First-principles data

r²SCAN+rVV10 predicts that the (001) surface of Ba2PdAs2 (C2/m) (ending in Ba over As and Pd) has an outer atoms move out from slab middle (Ba) of -0.06 Å.

HSE06 gives P on Si's site next to Ti on Si's site in β-Si3N4 (P63/m) (remark: some electrons of P_Si–Ti_Si(-4) may be the host's own; P_Si–Ti_Si(-4) may not be converged; some electrons of P_Si–Ti_Si(-5) may be the host's own; P_Si–Ti_Si(-5) may not be converged) a transition level above valence band (-4/-5) of 5.63 eV and a transition level below conduction band (-4/-5) of 0.15 eV.

r²SCAN gives the (103) surface of BaMn2Sn2 (I4/mmm) (ending in Mn over Sn) a work function of 3.76 eV.

r²SCAN gives Gd2ZnO4 (C2/m) an energy above hull of 53 meV/atom, a cohesive energy of 6.06 eV/atom and a density of 7.16 g/cm³.

r²SCAN+rVV10 gives trigonal BaMg₂Bi₂ (101̄0) (P3̄m1) (top layer a half layer of Ba, then MgBi, from the bulk band edges) an ionization energy of 2.97 eV.

r²SCAN with HSE06 band edges gives a Pb dopant on a Bi site in tetragonal DyBi₂O₄I (P4/mmm) (in the growth that favours it most) a formation energy with Fermi level in mid gap of 0.26 eV.

r²SCAN+U predicts that a neutral vacant O site in Ruddlesden-Popper Sr₂MnO₄ (site 4c at 0 0.5 0, O-rich) has a change of net moment of 0.0 μB.

r²SCAN predicts that a self-trapped hole in DyNbO4 (I41/a) has a trapping energy of 0.39 eV, a level above valence band of 1.42 eV, a distortion energy of 1.03 eV and a hopping barrier of 0.11 eV.